First-principles data

GGA-PBEsol predicts that GaAlN2 (space group P3m1) (+3% biaxial strain in the (0001) plane, other dimensions held) has a lowest optical phonon at the zone centre (negative if imaginary) of 187.0 cm⁻¹. GGA-PBEsol gives Hf₂VTiN₄ (space group Cmmm) a net moment of 0.12 μB per atom.